crystal & space group & case & method & hole mass (harmonic mean over directions) [m_e] \\
\hline
Zn₃SSe₂ & Cmc2₁ & biaxial ε∥ = -3%, (100) plane & GLLB-SC & 0.370 \\
Tl₄TiSnF₁₂ & P3̄m1 & - & DFT-LDA & 1.435 \\
Nb₂O₅ (niobium pentoxide) & Cmmm & ε_[001] = -1%, uniaxial & DFT (PBE) & 2.016 \\
ordered Sn₀.₂₅Si₀.₇₅O₂ & C2/m & [100]–[010] shear strain: +1.5% & DFT-LDA & 1.428 \\